DFT results

Within r2SCAN+U, ZnNpF6·3H2O [C2/c] is found to have a largest on-site spin moment (sphere-integrated) of 2.62 μB. La₅Co₂Cu [I4/mcm, tetragonal] was studied in r²SCAN, where its largest on-site spin moment (sphere-integrated) equals 0.98 μB and its energy of the lowest competing magnetic order relative to the lowest altermagnetic order equals -4.3 meV per magnetic atom. Ti₂VNiIr₂Al₂ [P4̄m2, tetragonal] was studied in r²SCAN, where its largest on-site spin moment (sphere-integrated) equals 2.09 μB. Within r²SCAN, Co₂NiInC [P4/mmm, tetragonal] is found to have a largest on-site spin moment (sphere-integrated) of 1.11 μB, an average spin splitting within 1 eV below the valence band maximum of 0.196 eV, an average spin splitting within 1 eV above the conduction band minimum of 0.34 eV and an energy of the lowest competing magnetic order relative to the lowest altermagnetic order of 17 meV per magnetic atom. Y8Co5 [P21/c] was studied in r²SCAN, where its largest on-site spin moment (sphere-integrated) equals 1.47 μB, its average spin splitting within 1 eV below the valence band maximum equals 0.015 eV and its average spin splitting within 1 eV above the conduction band minimum equals 0.015 eV. Within r²SCAN, Sc₂Mg₃Zr₃ [Amm2, orthorhombic] is found to have a largest on-site spin moment (sphere-integrated) of 0.25 μB. Within r²SCAN, InGa₂CrS₆ [C2/c, monoclinic] is found to have a largest on-site spin moment (sphere-integrated) of 2.77 μB. Within r2SCAN+U, Li2CoMn(PO4)2 [P21/m] is found to have a largest on-site spin moment (sphere-integrated) of 4.23 μB. Within r²SCAN, Sc8Co2Sn [C2/m] is found to have a largest on-site spin moment (sphere-integrated) of 0.82 μB. Within r2SCAN+U, Na5Co2O5 [C2/c] is found to have a largest on-site spin moment (sphere-integrated) of 2.72 μB, an average spin splitting within 1 eV below the valence band maximum of 0.014 eV, an average spin splitting within 1 eV above the conduction band minimum of 0.019 eV and an energy of the lowest competing magnetic order relative to the lowest altermagnetic order of 0.5 meV per magnetic atom. Within r²SCAN, ZrTaFe [Amm2, orthorhombic] is found to have a largest on-site spin moment (sphere-integrated) of 2.44 μB. C₁₄H₁₄MnN₄O₄ [Iba2, orthorhombic] was studied in r2SCAN+rVV10, where its largest on-site spin moment (sphere-integrated) equals 4.13 μB, its average spin splitting within 1 eV below the valence band maximum equals 0.003 eV, its average spin splitting within 1 eV above the conduction band minimum equals 0.005 eV and its energy of the lowest competing magnetic order relative to the lowest altermagnetic order equals 0.0 meV per magnetic atom.